First-principles data

crystal & symmetry & case & method & result \\
\hline
MnPt4Ni5 & P4/m & (101) surface, 9.2 Å film & vdW-DF-cx & density of states N(E) averaged over approximately EF ± 0.2 eV 1.540 states/eV per atom; spin polarization near the Fermi level -39.05 %; largest atomic spin magnetic moment 3.705 μB \\
TaMn & Pm-3m, No. 221 & - & optPBE-vdW & density of states N(E) averaged over approximately EF ± 0.2 eV 0.262 states/eV per atom; avg. Fermi velocity vF 6.827 10⁵ m/s \\